DFT results

| Formula | System | Method | Remark | Oxygen-17 quadrupolar coupling C_Q [MHz] |
|---|---|---|---|---|
| amorphous 2:1:2 indium-gallium-zinc oxide | O atom (bonded to 1 In, 1 Ga and 1 Zn at 1.83 to 2.25 Å), no defects, quench #7 | HSE06 on r²SCAN geometries | such values missed their lab check; a learned potential made the glass | 6.04 |